- ordered Sn0.25Si0.75O2 (space group P3m1, No. 156): HSE06@PBE calculated band gap 5.0 eV